LDA run on ZrO2 in P42/nmc, (100) surface, 9.1 Å film (remark: doubtful: it includes the strain energy of another functional's geometry) finished: γ_surf = 1.94 J m⁻²; vs lab value: ZrO2 (tetragonal, P42/nmc): mean surface energy = 0.9 J/m² (nanostructure, surface enthalpy, nanocrystalline samples, area from XRD crystallite size, oxide melt solution calorimetry)
PW91 run on GaAlS3 in #12, (010) facet, 7.2 Å thick film (remark: doubtful: it includes the strain energy of another functional's geometry) finished: γ_surf = 0.14 J m⁻²
non-SCC DFTB (tight binding) run on beta-silicon nitride, (0001) facet, 7.3 Å thick film finished: γ_surf = 1.63 J m⁻²; vs lab value: Si3N4 (phase not stated): mean surface energy = 1.8 J/m² (clean powder)
rigid-ion Morse (force field) run on GeSiO4 in P21/c, (001) surface, 4.7 Å film finished: γ_surf = 1.69 J m⁻²